Q: What does MACE-MPA-0 (machine-learned potential) give for the Hf5CN4(100) surface (C2/m, #12) (film thickness 18.5 Å)?
A: The surface energy is 2.49 J/m2.

Task: estimate the HSEsol result for the SrHN(110) surface (Pnma, #62) (film thickness 10.4 Å) (remark: doubtful: it includes the strain energy of another functional's geometry).
Answer: surface energy 0.55 J/m2

Q: What does r2SCAN give for the Ni2Ti6N(100) surface (C2/m, #12) (film thickness 5.0 Å)?
A: The surface energy is 2.52 J/m2.

Task: estimate the r2SCAN+rVV10 result for the Sn2Mg2Ba(100) surface (P4/nmm, #129) (film thickness 7.3 Å).
Answer: surface energy 0.86 J/m2

Task: estimate the PET-OMat-S (machine-learned potential) result for the (11-20) surface of Cu7Al (R-3m) (3.9 Å film).
Answer: surface energy 1.57 J/m2

Task: estimate the BEEF-vdW result for the ZrLiCsF6(11-20) surface (P312, #149) (film thickness 8.2 Å) (remark: doubtful: it includes the strain energy of another functional's geometry).
Answer: surface energy 0.51 J/m2

Q: What does r2SCAN give for the ZnCdMgS3(10-10) surface (P63mc, #186) (film thickness 3.4 Å)?
A: The surface energy is 0.59 J/m2.

Q: What does optB88-vdW give for the (001) surface of beta-OsP4 (P-1) (18.7 Å film) (remark: doubtful: it includes the strain energy of another functional's geometry)?
A: The surface energy is 1.86 J/m2.

Q: What does r2SCAN+D4+SOC give for the Rb3BAs2(110) surface (C2/c, #15) (film thickness 19.5 Å) (remark: doubtful: it includes the strain energy of another functional's geometry)?
A: The surface energy is 0.26 J/m2.

Q: What does PBEsol give for the SnCdPb3S5(11-20) surface (R3m, #160) (film thickness 6.1 Å)?
A: The surface energy is 0.49 J/m2.

Q: What does AM05 give for the Sn3P4(11-20) surface (R-3m, #166) (film thickness 8.2 Å) (remark: doubtful: it includes the strain energy of another functional's geometry)?
A: The surface energy is 0.44 J/m2.

Task: estimate the MACE-MPA-0 (machine-learned potential) result for the (100) surface of Sr2TaO4 (I4/mmm) (8.0 Å film).
Answer: surface energy 0.61 J/m2

Task: estimate the r2SCAN result for the ZrYN2(110) surface (P4/mmm, #123) (film thickness 4.7 Å).
Answer: surface energy 1.31 J/m2

Task: estimate the PET-OMat-S+D3(BJ) (machine-learned potential) result for the Hg4CdSTe4(010) surface (Imm2, #44) (film thickness 11.3 Å).
Answer: surface energy 0.30 J/m2

Q: What does SCAN+rVV10 give for the PdTi(110) surface (P4/mmm, #123) (film thickness 9.9 Å) (remark: doubtful: it includes the strain energy of another functional's geometry)?
A: The surface energy is 2.29 J/m2.

Q: What does HSE06 give for the Ag2Au2Mg3(10-11) surface (R-3m, #166) (film thickness 11.7 Å) (remark: doubtful: it includes the strain energy of another functional's geometry)?
A: The surface energy is 1.10 J/m2.